{"formula": "Ba2O4W", "sg": "I4/mmm", "xc": "r2SCAN meta-GGA", "energy width ΔE of the transparent range above the lowest plasmon resonance [eV]": 0.11, "chroma √(a*² + b*²)": 28, "color coordinate L*": 48, "CIELAB a*": 15, "b* (yellowness/blueness)": 24, "lowest principal plasma energy [eV]": 0.43}
{"formula": "Ca4N3Sc", "sg": "R-3m", "xc": "r2SCAN meta-GGA", "energy width ΔE of the transparent range above the lowest plasmon resonance [eV]": 0.72, "energy width of the hyperbolic regime [eV]": 0.92, "chroma √(a*² + b*²)": 9, "color coordinate L*": 53, "CIELAB a*": -2, "b* (yellowness/blueness)": -9}
{"formula": "BiO4TeY4", "sg": "P4/mmm", "xc": "r2SCAN meta-GGA", "energy width ΔE of the transparent range above the lowest plasmon resonance [eV]": 1.11, "energy width of the hyperbolic regime [eV]": 1.30, "chroma √(a*² + b*²)": 16, "color coordinate L*": 45, "CIELAB a*": -2, "b* (yellowness/blueness)": -16}
{"formula": "B4N4Rb", "sg": "P-6m2", "xc": "r2SCAN+rVV10", "energy width ΔE of the transparent range above the lowest plasmon resonance [eV]": 3.53, "energy width of the hyperbolic regime [eV]": 0.21, "chroma √(a*² + b*²)": 48, "color coordinate L*": 32, "CIELAB a*": 40, "b* (yellowness/blueness)": 26}